{"formula": "CuInSiSe4", "sg": "#82", "xc": "r2SCAN and r2SCAN+rVV10", "largest component of the Pockels tensor [pm/V]": 5.27, "maximum electro-optic figure of merit n³r [pm/V]": 109, "maximum electro-optic figure of merit n³r/ε (ε along the field) [pm/V]": 10.9}
{"formula": "BaZnO2", "sg": "Pna21", "xc": "DFT-r2SCAN", "largest component of the Pockels tensor [pm/V]": 8.02, "maximum electro-optic figure of merit n³r [pm/V]": 59.5, "maximum electro-optic figure of merit n³r/ε (ε along the field) [pm/V]": 4.29}
{"formula": "Bi2GeO5", "sg": "#36", "xc": "DFT-r2SCAN", "largest component of the Pockels tensor [pm/V]": 9.99, "maximum electro-optic figure of merit n³r [pm/V]": 110, "maximum electro-optic figure of merit n³r/ε (ε along the field) [pm/V]": 2.89}
{"formula": "ZrPdSn", "sg": "F-43m", "xc": "DFT-r2SCAN", "largest component of the Pockels tensor [pm/V]": 1.28, "maximum electro-optic figure of merit n³r [pm/V]": 101, "maximum electro-optic figure of merit n³r/ε (ε along the field) [pm/V]": 4.51, "refractive index n": 4.281}
{"formula": "HgCd2S3", "sg": "Cc", "xc": "r2SCAN and r2SCAN+rVV10", "largest component of the Pockels tensor [pm/V]": 8.19, "maximum electro-optic figure of merit n³r [pm/V]": 139, "maximum electro-optic figure of merit n³r/ε (ε along the field) [pm/V]": 11.1}
{"formula": "huntite-type thulium aluminum borate", "xc": "DFT-r2SCAN", "largest component of the Pockels tensor [pm/V]": 1.33, "maximum electro-optic figure of merit n³r [pm/V]": 7.44, "maximum electro-optic figure of merit n³r/ε (ε along the field) [pm/V]": 0.77}
{"formula": "CdBeSe2", "sg": "#26", "xc": "DFT-r2SCAN", "largest component of the Pockels tensor [pm/V]": 2.34, "maximum electro-optic figure of merit n³r [pm/V]": 35.8, "maximum electro-optic figure of merit n³r/ε (ε along the field) [pm/V]": 3.77}
{"formula": "GeO", "sg": "Pca21", "xc": "r2SCAN and r2SCAN+rVV10", "largest component of the Pockels tensor [pm/V]": 2.42, "maximum electro-optic figure of merit n³r [pm/V]": 27.7, "maximum electro-optic figure of merit n³r/ε (ε along the field) [pm/V]": 2.36}
{"formula": "ZnGeTeO6", "sg": "#149", "xc": "DFT-r2SCAN", "largest component of the Pockels tensor [pm/V]": 0.63, "maximum electro-optic figure of merit n³r [pm/V]": 5.14, "maximum electro-optic figure of merit n³r/ε (ε along the field) [pm/V]": 0.40}
{"formula": "germanium disulfide", "sg": "#122", "xc": "DFT-r2SCAN", "largest component of the Pockels tensor [pm/V]": 4.68, "maximum electro-optic figure of merit n³r [pm/V]": 57.4, "maximum electro-optic figure of merit n³r/ε (ε along the field) [pm/V]": 7.34}
{"formula": "Nd3TaO7", "sg": "#20", "xc": "DFT-r2SCAN", "largest component of the Pockels tensor [pm/V]": 0.59, "maximum electro-optic figure of merit n³r [pm/V]": 5.31, "maximum electro-optic figure of merit n³r/ε (ε along the field) [pm/V]": 0.22}
{"formula": "BeCN2", "sg": "#122", "xc": "DFT-r2SCAN", "largest component of the Pockels tensor [pm/V]": 0.82, "maximum electro-optic figure of merit n³r [pm/V]": 5.77, "maximum electro-optic figure of merit n³r/ε (ε along the field) [pm/V]": 1.07}